Simulation summary

## rhombohedral InRh2Ba (11-20) surface in R-3m, #166, 9.2 Å film
vdW-DF-C09 results
workfunction: 2.93 eV

## tetragonal ordered ZnS0.25Te0.75 (100) surface in I-42m, #121, 11.8 Å film
PET-MAD-S 1.6 (machine-learned potential) results
surface energy γ: 0.74 J m⁻²

## tetragonal Cs2GeCl5Br in I4mm, #107
PBEsol results
bulk modulus B0: 11 GPa

## HfGeO4 in P4/nbm
PBEsol results
remark: doubtful: two programs disagree under PBEsol
n at 193 nm: 2.877
optical extinction coefficient at a wavelength of 193 nm: 0.831

## delta-Cr (111) surface, 5.5 Å film
r2SCAN results
theoretical band gap: 0.00 eV
observed: bulk Cr (phase not stated): band gap = 0 eV (metallic, no gap)

## ScSe2, neutral Se monovacancy (4-fold site) in a sheet, 36-atom cell
r2SCAN results
theoretical widest band gap in the vicinity of the Fermi level: 1.814 eV
theoretical highest occupied to lowest unoccupied eigenvalue gap: 1.814 eV

## Co3AgCu2 in Pm
r2SCAN results
volume per atom: 12.2 Å³/atom

## triclinic Sn2CdPbSe4 in P-1, #2, Al on the Pb site, 1 in 4
PBEsol results
substitution energy E_sub: 0.16 eV

## hexagonal Li2Ba2SbBi in P-6m2, #187
HSE06 results
electron effective mass: 0.35 m_0

## cubic Co6BSn2 in Fm-3m, #225
mBEEF results
remark: doubtful
volume per atom: 12.1 Å³/atom

## ordered In0.25Ga0.75Se, Al on the Ga site (site 3 of 3) in a sheet, 1 in 12
PET-MAD-S 1.6+D3(BJ) (machine-learned potential) results
substitution energy E_sub: -0.35 eV

## rock-salt SnTe in Fm-3m
HSE06 results
theoretical band gap: 0.28 eV
observed: band gap = 0.18 eV

## orthorhombic Ti3SiO8 in Immm, #71
PBEsol results
formation energy from the elements: -3.02 eV/atom

## tetragonal YSrSb in I4/mmm, #139, P on the Sb site, 25% P
WC results
DOS near EF (about ±0.4 eV): 1.009 states/eV per atom

## trigonal S in P32, #145, substitutional Pt atom (site 1 of 2), 1 in 27
r2SCAN+D3(BJ) results
substitution energy E_sub: 0.84 eV

## orthorhombic Cu5Pt3Co in Fmm2, #42
PBEsol results
theoretical band gap: 0.00 eV

## CuIrRu, film, in (101) orientation,, about 10 Å thick, with Ni for the outermost Cu
HISS results
theoretical band gap: 0.00 eV

## tetragonal RuNiCaGe2 in I-4m2, #119, neutral Ni on the Ge site, 25-atom cell
r2SCAN results
DOS near EF (about ±0.4 eV): 0.510 states/eV per atom

## SiS, neutral Si monovacancy in a sheet, 48-atom cell, Si-rich
LDA results
remark: doubtful: it includes the strain energy of another functional's geometry
formation energy E_f: 1.27 eV

## orthorhombic In4N2PSb in Amm2, #38, Ru on the Sb site, 1 in 4
r2SCAN+SOC results
remark: doubtful: it includes the strain energy of another functional's geometry
substitution energy E_sub: 0.08 eV

## monoclinic InBi3S6 (010) surface in P21/m, #11, 8.0 Å film
HSE06 results
theoretical band gap: 2.10 eV

## orthorhombic Zn6Ni in Cmcm, #63, Al on the Zn site (next to 2 Ni and 7 Zn), 1 in 24
HSE06 results
substitution energy E_sub: -0.32 eV

## monoclinic GaBPSb in Cm, #8, Se on the P site (next to 1 B), 1 in 6
MACE-MPA-0 (machine-learned potential) results
substitution energy E_sub: 0.33 eV

## InAl3P4 in Cm, neutral In vacancy, 48-atom cell
r2SCANh results
remark: doubtful
theoretical widest band gap in the vicinity of the Fermi level: 1.272 eV
net magnetic moment of the simulation cell (spin only): 3 μ_B

## Ba2CaUO6 in P21/c, (010) surface, 9.1 Å film
r2SCAN+D3(BJ) results
theoretical min. direct gap: 1.580 eV

## trigonal GaNaSi in P-3m1, #164, Ca on the Na site, 1 in 18
AM05 results
remark: doubtful: it includes the strain energy of another functional's geometry
substitution energy E_sub: -1.03 eV

## cubic Co2Hf in Fd-3m, #227, Mo on the Co site, 1 in 16
PBEsol results
lattice parameter a: 6.812 Å
average bond length at the dopant site (6 nearest neighbors): 2.417 Å
per-atom volume change ΔV/V0: 2.450 %

## orthorhombic MoTi2ZrGe8 in C222, #21
vdW-DF3-opt1 results
formation energy from the elements: -0.41 eV/atom

## BaSr3Pd2Ag6Ga8 in Fmm2
HSE06 results
volume per atom: 22.3 Å³/atom

## Ca5Al4 in C2/m, neutral Al vacancy (next to 1 Al), 36-atom cell, Al-rich
HSE06 results
remark: doubtful: it includes the strain energy of another functional's geometry
formation energy E_f: 0.73 eV

## rhombohedral AcNaTe2 (11-20) surface in R-3m, #166, 4.7 Å film
HSE06 results
theoretical min. direct gap: 3.115 eV

## tetragonal Ti4SiBi2 in I4/mcm, #140
r2SCAN results
lattice parameter a: 10.50 Å
length of lattice vector c: 4.928 Å
D_calc: 7.792 g/cc
average nearest-neighbour interatomic distance: 2.643 Å
minimum distance between any two atoms: 2.464 Å